Simulation summary

When monoclinic Cl3 Nb1 O1 (010) (C2/c) is calculated with r2SCAN+rVV10 (remark: perhaps lowered by a distortion), the surface energy γ is 0.17 J/m².

We ran DFT (r2SCAN) on orthorhombic Sn1 Sr1 (010) (Cmcm) and found that its surface energy γ is 0.39 J/m².

We ran DFT (r2SCAN) on cubic perovskite SrTaO<sub>3</sub> (310) (Pm-3m) and found that its surface energy γ is 1.16 J/m².

We ran r2SCAN+rVV10 on the (010) surface of Ca3La8N9H2 (C2/m) and found that its surface energy γ is 0.82 J/m².

When the (001) surface of LaRu2Si2 (I4/mmm) is calculated with DFT (r2SCAN), the surface energy γ is 1.36 J/m².

We ran DFT (r2SCAN) on orthorhombic Mo1 Nb1 Ta1 (111) (Fmm2) and found that its surface energy γ is 2.92 J/m².

We ran DFT (r2SCAN) on orthorhombic H1 Nb2 Se4 (100) (Pmma) and found that its surface energy γ is 0.04 J/m².

When ZrMo<sub>2</sub> Laves phase (111) is calculated with DFT (PBE), the surface energy γ is 2.69 J/m².

When tetragonal La1 N2 Th1 (101) (I4<sub>1</sub>/amd) is calculated with DFT (r2SCAN), the surface energy γ is 1.14 J/m².

We ran DFT (PBE) on tetragonal Ag2 Al2 Ba1 (112) (I4/mmm) and found that its surface energy γ is 0.61 J/m².

We ran r2SCAN+rVV10 on cubic C1 La3 Sn1 (110) (Pm-3m) (remark: perhaps lowered by a distortion) and found that its surface energy γ is 0.99 J/m².

We ran DFT (r2SCAN) on trigonal Ag2 Pt1 (01-11) (P-3m1) and found that its surface energy γ is 1.14 J/m².

When tetragonal Te1 Y1 Zr1 (110) (P4/nmm) is calculated with DFT (PBE), the surface energy γ is 1.11 J/m².

When the (010) surface of Nd2ZnTiO6 (P21/c) is calculated with DFT (r2SCAN), the surface energy γ is 1.26 J/m².

When monoclinic C2 K1 Te2 Th2 (001) (C2/m) is calculated with r2SCAN+rVV10, the surface energy γ is 0.57 J/m².

We ran r2SCAN+rVV10 on tetragonal Ba2 I5 Li1 (103) (I4/mcm) (remark: perhaps lowered by a distortion) and found that its surface energy γ is 0.25 J/m².

When trigonal Na2 O2 Sr1 (0001) (P-3m1) is calculated with DFT (r2SCAN), the surface energy γ is 0.35 J/m².

When tetragonal Mo1 Pa2 (101) (I4/mcm) is calculated with r2SCAN+rVV10, the surface energy γ is 1.79 J/m².

When cubic Au1 Bi1 Ca1 (100) (F-43m) is calculated with DFT (PBE), the surface energy γ is 0.59 J/m².

When cubic Cd3 Zr1 (100) (Pm-3m) is calculated with DFT (PBE), the surface energy γ is 1.06 J/m².

When cubic Ga1 Na1 Ni2 (100) (Fm-3m) (different surface termination) is calculated with DFT (r2SCAN), the surface energy γ is 1.15 J/m².

We ran DFT (r2SCAN) on hexagonal Cu1 Hf1 La3 S7 (11-20) (P6<sub>3</sub>) and found that its surface energy γ is 0.55 J/m².

When cubic Pt1 Y1 (110) (Pm-3m) is calculated with DFT (r2SCAN), the surface energy γ is 1.10 J/m².

When cubic O1 Pb1 Sc3 (100) (Pm-3m) is calculated with DFT (r2SCAN), the surface energy γ is 0.90 J/m².